First-principles data

1. Au2ZnAt4 in I-42m, #121, (1 0 1) surface plane, 5.7 Å film: HSE06 IP 5.8 eV
2. RbNaSe in P4/nmm: HSE06 formation energy per atom -1.2 eV atom⁻¹
3. Hf2TaNbGe2 in Immm, Sc substituting for Hf, 1 in 10: r2SCAN unit-cell edge length a 3.829 Å, cell length b 3.882 Å, c-axis lattice parameter 14.76 Å, ⟨dNN⟩ (dopant site, 5-fold coordination) 2.786 Å, change in average atomic volume 0.248 %
4. L21 TiCu2Al, W replacing Cu, 1 in 16: AM05 density of states N(E) averaged over approximately EF ± 0.4 eV 0.468 states/eV per atom
5. AlSCl in P3m1, sheet, 1 layer: HSE06+D3 theoretical Eg (direct) 5.108 eV
6. HfZr2TiO8 in Imm2: r2SCAN formation energy per atom -3.7 eV atom⁻¹
7. TaNi2Te2 in Pnma, sheet, 2 layers: r2SCAN+D3(BJ) density of states N(E) averaged over approximately EF ± 0.2 eV 0.474 states/eV per atom
8. orthorhombic Cu2ZnSiS4, Ga replacing Si, 1 in 4: PBEsol energy of substitution 0.3 eV
9. TiGa3O6 in R3: rVV10 (remark: doubtful: it includes the strain energy of another functional's geometry) formation energy per atom -2.2 eV atom⁻¹
10. Th3P4-type Pa3As4: r2SCAN density of states N(E) averaged over approximately EF ± 0.4 eV 1.683 states/eV per atom
11. VW5Mo6 in Immm, #71, neutral vacant Mo site (next to 1 V and 7 W), 24-atom cell, from the pure elements: r2SCAN defect formation enthalpy ΔHf 3.8 eV
12. Al7P5As2 in Cm, #8, Cd replacing Al (site 6 of 7), 1 in 21: r2SCAN unit-cell edge length a 17.14 Å, cell length b 3.918 Å, c-axis lattice parameter 9.624 Å, ⟨dNN⟩ (dopant site, 4-fold coordination) 2.536 Å, change in average atomic volume 0.970 %